Relaxed structures from a DFT study of these cases, among others:
- a parallel bilayer of Bi2Se3 in AbCaB CaBcA stacking; sites lettered from the bottom, anions in capitals
- a parallel bilayer of Bi2Se3 in AbCaB AbCaB stacking; sites lettered from the bottom, anions in capitals
- a parallel bilayer of Bi2Se3 midway between AbCaB CaBcA and AbCaB AbCaB stacking; sites lettered from the bottom, anions in capitals
- a parallel bilayer of Bi2Se3 in AbCaB BcAbC stacking; sites lettered from the bottom, anions in capitals
- a parallel bilayer of Bi2Se3 sliding from AbCaB CaBcA to AbCaB AbCaB stacking; sites lettered from the bottom, anions in capitals
- a parallel bilayer of Bi2Se3 with its upper layer shifted 1/6 of the cell's long diagonal from AbCaB BcAbC stacking; sites lettered from the bottom, anions in capitals
- a parallel bilayer of Bi2Se3 with its upper layer shifted 5/12 of the cell's long diagonal from AbCaB BcAbC stacking; sites lettered from the bottom, anions in capitals
- a parallel bilayer of Bi2Se3 with its upper layer shifted 7/12 of the cell's long diagonal from AbCaB BcAbC stacking; sites lettered from the bottom, anions in capitals

They can include metastable forms, forms that only their symmetry keeps from distorting, and reference structures, such as a clean host or a free molecule. Many lattices were held, and may come from another functional.

A free-standing sheet (4 Bi and 6 Se atoms), relaxed in r2SCAN+rVV10:
10
Lattice="3.5742 -2.0635 0 3.5742 2.0635 0 0 0 32" pbc="T T F"
Se 0 0 7.129
Bi 2.383 0 8.691
Se 4.766 0 10.638
Bi 0 0 12.585
Se 2.383 0 14.15
Se 2.383 0 17.85
Bi 4.766 0 19.415
Se 0 0 21.362
Bi 2.383 0 23.309
Se 4.766 0 24.871

A free-standing sheet (4 Bi and 6 Se atoms), relaxed in r2SCAN+rVV10 with the layers' lateral shift held:
10
Lattice="3.5742 -2.0635 0 3.5742 2.0635 0 0 0 32" pbc="T T F"
Se 0.009 0 7.292
Bi 2.4 0 8.853
Se 4.761 0 10.801
Bi 7.145 0 12.746
Se 2.364 0 14.312
Se 3.593 0 17.688
Bi 5.961 0 19.254
Se 1.196 0 21.199
Bi 3.557 0 23.147
Se 5.948 0 24.708

A free-standing sheet (4 Bi and 6 Se atoms), relaxed in r2SCAN+rVV10:
10
Lattice="3.5742 -2.0635 0 3.5742 2.0635 0 0 0 32" pbc="T T F"
Se 0 0 7.569
Bi 2.383 0 9.13
Se 4.766 0 11.078
Bi 0 0 13.022
Se 2.383 0 14.589
Se 4.766 0 17.411
Bi 0 0 18.978
Se 2.383 0 20.922
Bi 4.766 0 22.87
Se 0 0 24.431

A free-standing sheet (4 Bi and 6 Se atoms), relaxed in r2SCAN+rVV10 with the layers' lateral shift held:
10
Lattice="3.5742 -2.0635 0 3.5742 2.0635 0 0 0 32" pbc="T T F"
Se 7.145 0 7.51
Bi 2.372 0 9.071
Se 4.771 0 11.019
Bi 7.144 0 12.963
Se 2.395 0 14.53
Se 5.349 0 17.47
Bi 0.6 0 19.037
Se 2.973 0 20.981
Bi 5.372 0 22.929
Se 0.599 0 24.49

A free-standing sheet (4 Bi and 6 Se atoms), relaxed in r2SCAN+rVV10 with the layers' lateral shift held:
10
Lattice="3.5742 -2.0635 0 3.5742 2.0635 0 0 0 32" pbc="T T F"
Se 0.003 0 7.449
Bi 2.381 0 9.01
Se 4.77 0 10.958
Bi 7.139 0 12.902
Se 2.386 0 14.468
Se 5.954 0 17.532
Bi 1.2 0 19.098
Se 3.569 0 21.042
Bi 5.959 0 22.99
Se 1.189 0 24.551

A free-standing sheet (4 Bi and 6 Se atoms), relaxed in r2SCAN+rVV10 with the layers' lateral shift held:
10
Lattice="3.5742 -2.0635 0 3.5742 2.0635 0 0 0 32" pbc="T T F"
Se 0.006 0 7.451
Bi 2.388 0 9.012
Se 4.768 0 10.96
Bi 7.14 0 12.904
Se 2.377 0 14.469
Se 6.558 0 17.531
Bi 1.795 0 19.096
Se 4.168 0 21.04
Bi 6.547 0 22.988
Se 1.781 0 24.549

A free-standing sheet (4 Bi and 6 Se atoms), relaxed in r2SCAN+rVV10:
10
Lattice="3.5742 -2.0635 0 3.5742 2.0635 0 0 0 32" pbc="T T F"
Se 0 0 7.476
Bi 2.383 0 9.037
Se 4.766 0 10.985
Bi 0 0 12.929
Se 2.383 0 14.493
Se 0 0 17.507
Bi 2.383 0 19.071
Se 4.766 0 21.015
Bi 0 0 22.963
Se 2.383 0 24.524

A free-standing sheet (4 Bi and 6 Se atoms), relaxed in r2SCAN+rVV10 with the layers' lateral shift held:
10
Lattice="3.5742 -2.0635 0 3.5742 2.0635 0 0 0 32" pbc="T T F"
Se 7.137 0 7.283
Bi 2.367 0 8.844
Se 4.766 0 10.792
Bi 0.01 0 12.737
Se 2.399 0 14.302
Se 1.175 0 17.698
Bi 3.565 0 19.263
Se 5.956 0 21.208
Bi 1.207 0 23.156
Se 3.585 0 24.717

A free-standing sheet (4 Bi and 6 Se atoms), relaxed in rev-vdW-DF2:
10
Lattice="3.5864 -2.0706 0 3.5864 2.0706 0 0 0 32" pbc="T T F"
Se 0 0 7.127
Bi 2.391 0 8.71
Se 4.782 0 10.663
Bi 0 0 12.614
Se 2.391 0 14.205
Se 2.391 0 17.795
Bi 4.782 0 19.386
Se 0 0 21.337
Bi 2.391 0 23.29
Se 4.782 0 24.873

A free-standing sheet (4 Bi and 6 Se atoms), relaxed in rev-vdW-DF2 with the layers' lateral shift held:
10
Lattice="3.5864 -2.0706 0 3.5864 2.0706 0 0 0 32" pbc="T T F"
Se 0.011 0 7.298
Bi 2.41 0 8.881
Se 4.777 0 10.834
Bi 7.168 0 12.784
Se 2.37 0 14.375
Se 3.608 0 17.625
Bi 5.982 0 19.216
Se 1.2 0 21.166
Bi 3.567 0 23.119
Se 5.966 0 24.702

A free-standing sheet (4 Bi and 6 Se atoms), relaxed in rev-vdW-DF2:
10
Lattice="3.5864 -2.0706 0 3.5864 2.0706 0 0 0 32" pbc="T T F"
Se 0 0 7.615
Bi 2.391 0 9.196
Se 4.782 0 11.15
Bi 0 0 13.098
Se 2.391 0 14.693
Se 4.782 0 17.307
Bi 0 0 18.902
Se 2.391 0 20.85
Bi 4.782 0 22.804
Se 0 0 24.385

A free-standing sheet (4 Bi and 6 Se atoms), relaxed in rev-vdW-DF2 with the layers' lateral shift held:
10
Lattice="3.5864 -2.0706 0 3.5864 2.0706 0 0 0 32" pbc="T T F"
Se 7.166 0 7.543
Bi 2.375 0 9.125
Se 4.789 0 11.079
Bi 7.169 0 13.027
Se 2.41 0 14.621
Se 5.361 0 17.379
Bi 0.601 0 18.973
Se 2.982 0 20.921
Bi 5.395 0 22.875
Se 0.604 0 24.457

A free-standing sheet (4 Bi and 6 Se atoms), relaxed in rev-vdW-DF2 with the layers' lateral shift held:
10
Lattice="3.5864 -2.0706 0 3.5864 2.0706 0 0 0 32" pbc="T T F"
Se 0.001 0 7.459
Bi 2.386 0 9.041
Se 4.788 0 10.995
Bi 7.163 0 12.943
Se 2.398 0 14.535
Se 5.97 0 17.465
Bi 1.205 0 19.057
Se 3.581 0 21.005
Bi 5.982 0 22.959
Se 1.194 0 24.541

A free-standing sheet (4 Bi and 6 Se atoms), relaxed in rev-vdW-DF2 with the layers' lateral shift held:
10
Lattice="3.5864 -2.0706 0 3.5864 2.0706 0 0 0 32" pbc="T T F"
Se 0.005 0 7.45
Bi 2.395 0 9.033
Se 4.784 0 10.986
Bi 7.164 0 12.934
Se 2.388 0 14.525
Se 6.578 0 17.475
Bi 1.801 0 19.066
Se 4.182 0 21.014
Bi 6.571 0 22.967
Se 1.788 0 24.55

A free-standing sheet (4 Bi and 6 Se atoms), relaxed in rev-vdW-DF2:
10
Lattice="3.5864 -2.0706 0 3.5864 2.0706 0 0 0 32" pbc="T T F"
Se 0 0 7.474
Bi 2.391 0 9.056
Se 4.782 0 11.01
Bi 0 0 12.957
Se 2.391 0 14.548
Se 0 0 17.452
Bi 2.391 0 19.043
Se 4.782 0 20.99
Bi 0 0 22.944
Se 2.391 0 24.526

A free-standing sheet (4 Bi and 6 Se atoms), relaxed in rev-vdW-DF2 with the layers' lateral shift held:
10
Lattice="3.5864 -2.0706 0 3.5864 2.0706 0 0 0 32" pbc="T T F"
Se 7.161 0 7.279
Bi 2.375 0 8.862
Se 4.783 0 10.815
Bi 0.01 0 12.765
Se 2.407 0 14.356
Se 1.179 0 17.644
Bi 3.576 0 19.235
Se 5.977 0 21.185
Bi 1.211 0 23.138
Se 3.598 0 24.721

A free-standing sheet (4 Bi and 6 Se atoms), relaxed in optB86b-vdW:
10
Lattice="3.5779 -2.0657 0 3.5779 2.0657 0 0 0 32" pbc="T T F"
Se 0 0 7.125
Bi 2.385 0 8.71
Se 4.771 0 10.662
Bi 0 0 12.613
Se 2.385 0 14.206
Se 2.385 0 17.794
Bi 4.771 0 19.387
Se 0 0 21.338
Bi 2.385 0 23.29
Se 4.771 0 24.875

A free-standing sheet (4 Bi and 6 Se atoms), relaxed in optB86b-vdW with the layers' lateral shift held:
10
Lattice="3.5779 -2.0657 0 3.5779 2.0657 0 0 0 32" pbc="T T F"
Se 0.011 0 7.295
Bi 2.404 0 8.88
Se 4.767 0 10.832
Bi 7.151 0 12.782
Se 2.364 0 14.376
Se 3.599 0 17.624
Bi 5.968 0 19.218
Se 1.197 0 21.168
Bi 3.559 0 23.12
Se 5.952 0 24.705

A free-standing sheet (4 Bi and 6 Se atoms), relaxed in optB86b-vdW:
10
Lattice="3.5779 -2.0657 0 3.5779 2.0657 0 0 0 32" pbc="T T F"
Se 0 0 7.605
Bi 2.385 0 9.19
Se 4.771 0 11.143
Bi 0 0 13.09
Se 2.385 0 14.687
Se 4.771 0 17.313
Bi 0 0 18.91
Se 2.385 0 20.857
Bi 4.771 0 22.81
Se 0 0 24.395

A free-standing sheet (4 Bi and 6 Se atoms), relaxed in optB86b-vdW with the layers' lateral shift held:
10
Lattice="3.5779 -2.0657 0 3.5779 2.0657 0 0 0 32" pbc="T T F"
Se 7.15 0 7.536
Bi 2.371 0 9.12
Se 4.776 0 11.073
Bi 7.153 0 13.021
Se 2.403 0 14.617
Se 5.349 0 17.383
Bi 0.599 0 18.979
Se 2.976 0 20.927
Bi 5.381 0 22.88
Se 0.602 0 24.464

A free-standing sheet (4 Bi and 6 Se atoms), relaxed in optB86b-vdW with the layers' lateral shift held:
10
Lattice="3.5779 -2.0657 0 3.5779 2.0657 0 0 0 32" pbc="T T F"
Se 0.001 0 7.452
Bi 2.381 0 9.037
Se 4.776 0 10.989
Bi 7.147 0 12.938
Se 2.392 0 14.532
Se 5.957 0 17.468
Bi 1.202 0 19.062
Se 3.573 0 21.011
Bi 5.967 0 22.963
Se 1.191 0 24.548

A free-standing sheet (4 Bi and 6 Se atoms), relaxed in optB86b-vdW with the layers' lateral shift held:
10
Lattice="3.5779 -2.0657 0 3.5779 2.0657 0 0 0 32" pbc="T T F"
Se 0.005 0 7.444
Bi 2.39 0 9.029
Se 4.773 0 10.982
Bi 7.148 0 12.93
Se 2.382 0 14.524
Se 6.563 0 17.476
Bi 1.797 0 19.07
Se 4.172 0 21.018
Bi 6.555 0 22.971
Se 1.784 0 24.556

A free-standing sheet (4 Bi and 6 Se atoms), relaxed in optB86b-vdW:
10
Lattice="3.5779 -2.0657 0 3.5779 2.0657 0 0 0 32" pbc="T T F"
Se 0 0 7.47
Bi 2.385 0 9.055
Se 4.771 0 11.008
Bi 0 0 12.955
Se 2.385 0 14.547
Se 0 0 17.453
Bi 2.385 0 19.045
Se 4.771 0 20.992
Bi 0 0 22.945
Se 2.385 0 24.53

A free-standing sheet (4 Bi and 6 Se atoms), relaxed in optB86b-vdW with the layers' lateral shift held:
10
Lattice="3.5779 -2.0657 0 3.5779 2.0657 0 0 0 32" pbc="T T F"
Se 7.144 0 7.275
Bi 2.369 0 8.86
Se 4.771 0 10.813
Bi 0.011 0 12.762
Se 2.402 0 14.356
Se 1.175 0 17.644
Bi 3.567 0 19.238
Se 5.963 0 21.187
Bi 1.209 0 23.14
Se 3.59 0 24.725

A free-standing sheet (4 Bi and 6 Se atoms), relaxed in LDA:
10
Lattice="3.5309 -2.0385 0 3.5309 2.0385 0 0 0 32" pbc="T T F"
Se 0 0 7.313
Bi 2.354 0 8.875
Se 4.708 0 10.792
Bi 0 0 12.707
Se 2.354 0 14.282
Se 2.354 0 17.718
Bi 4.708 0 19.293
Se 0 0 21.208
Bi 2.354 0 23.125
Se 4.708 0 24.687

A free-standing sheet (4 Bi and 6 Se atoms), relaxed in LDA with the layers' lateral shift held:
10
Lattice="3.5309 -2.0385 0 3.5309 2.0385 0 0 0 32" pbc="T T F"
Se 0.008 0 7.485
Bi 2.37 0 9.046
Se 4.703 0 10.963
Bi 7.06 0 12.876
Se 2.337 0 14.454
Se 3.548 0 17.546
Bi 5.887 0 19.124
Se 1.182 0 21.037
Bi 3.515 0 22.954
Se 5.877 0 24.515

A free-standing sheet (4 Bi and 6 Se atoms), relaxed in LDA:
10
Lattice="3.5309 -2.0385 0 3.5309 2.0385 0 0 0 32" pbc="T T F"
Se 0 0 7.825
Bi 2.354 0 9.385
Se 4.708 0 11.303
Bi 0 0 13.215
Se 2.354 0 14.801
Se 4.708 0 17.199
Bi 0 0 18.785
Se 2.354 0 20.697
Bi 4.708 0 22.615
Se 0 0 24.175

A free-standing sheet (4 Bi and 6 Se atoms), relaxed in LDA with the layers' lateral shift held:
10
Lattice="3.5309 -2.0385 0 3.5309 2.0385 0 0 0 32" pbc="T T F"
Se 7.055 0 7.753
Bi 2.336 0 9.314
Se 4.715 0 11.231
Bi 7.056 0 13.143
Se 2.377 0 14.727
Se 5.273 0 17.273
Bi 0.594 0 18.857
Se 2.935 0 20.769
Bi 5.315 0 22.686
Se 0.595 0 24.247

A free-standing sheet (4 Bi and 6 Se atoms), relaxed in LDA with the layers' lateral shift held:
10
Lattice="3.5309 -2.0385 0 3.5309 2.0385 0 0 0 32" pbc="T T F"
Se 0.002 0 7.66
Bi 2.348 0 9.221
Se 4.715 0 11.139
Bi 7.049 0 13.049
Se 2.364 0 14.63
Se 5.875 0 17.37
Bi 1.19 0 18.951
Se 3.524 0 20.861
Bi 5.891 0 22.779
Se 1.175 0 24.34

A free-standing sheet (4 Bi and 6 Se atoms), relaxed in LDA with the layers' lateral shift held:
10
Lattice="3.5309 -2.0385 0 3.5309 2.0385 0 0 0 32" pbc="T T F"
Se 0.005 0 7.645
Bi 2.357 0 9.207
Se 4.711 0 11.124
Bi 7.052 0 13.035
Se 2.353 0 14.613
Se 6.474 0 17.387
Bi 1.775 0 18.965
Se 4.117 0 20.876
Bi 6.47 0 22.793
Se 1.76 0 24.355

A free-standing sheet (4 Bi and 6 Se atoms), relaxed in LDA:
10
Lattice="3.5309 -2.0385 0 3.5309 2.0385 0 0 0 32" pbc="T T F"
Se 0 0 7.667
Bi 2.354 0 9.228
Se 4.708 0 11.145
Bi 0 0 13.056
Se 2.354 0 14.633
Se 0 0 17.367
Bi 2.354 0 18.944
Se 4.708 0 20.855
Bi 0 0 22.772
Se 2.354 0 24.333

A free-standing sheet (4 Bi and 6 Se atoms), relaxed in LDA with the layers' lateral shift held:
10
Lattice="3.5309 -2.0385 0 3.5309 2.0385 0 0 0 32" pbc="T T F"
Se 7.053 0 7.458
Bi 2.343 0 9.02
Se 4.708 0 10.937
Bi 0.008 0 12.851
Se 2.364 0 14.427
Se 1.166 0 17.573
Bi 3.523 0 19.149
Se 5.884 0 21.063
Bi 1.188 0 22.98
Se 3.539 0 24.542

A free-standing sheet (4 Bi and 6 Se atoms), relaxed in r2SCAN+rVV10 with the layers' lateral shift held:
10
Lattice="3.5742 -2.0635 0 3.5742 2.0635 0 0 0 32" pbc="T T F"
Se 3.577 2.049 7.383
Bi 2.381 -0.019 8.944
Se 4.77 0.001 10.892
Bi 3.565 -2.053 12.837
Se 2.385 0.023 14.403
Se 5.955 0.493 17.597
Bi 1.2 0.506 19.163
Se 3.569 0.515 21.108
Bi 5.958 0.535 23.056
Se 1.188 0.53 24.617
